{"formula": "PbSi₆C₂Ge₅", "sg": "R3m, #160", "xc": "DFT-LDA", "average volume per atom [Å3/atom]": 18.5}
{"formula": "Ta2SiC", "sg": "P63/mmc", "xc": "MACE-MPA-0 (machine-learned potential)", "average volume per atom [Å3/atom]": 13.7}
{"formula": "CoRuLaB₂", "sg": "I-4m2, #119", "xc": "DFT (PBEsol)", "average volume per atom [Å3/atom]": 14.2}
{"formula": "Ni₂Pd₃Mg", "sg": "P-3m1, #164", "xc": "DFT (PBEsol)", "average volume per atom [Å3/atom]": 13.4}
{"formula": "Ra₂NaO₆Cl", "sg": "Fm-3m, #225", "xc": "TM", "average volume per atom [Å3/atom]": 13.8}
{"formula": "Cu2SiSe2Te", "sg": "Imm2", "xc": "DFT (PBEsol)", "average volume per atom [Å3/atom]": 21.9}
{"formula": "Lu5N4", "sg": "R-3m", "xc": "r2SCAN+D3(BJ)", "average volume per atom [Å3/atom]": 14.8}
{"formula": "TaTl₂KSe₄", "sg": "I-42m, #121", "xc": "WC", "average volume per atom [Å3/atom]": 30.2}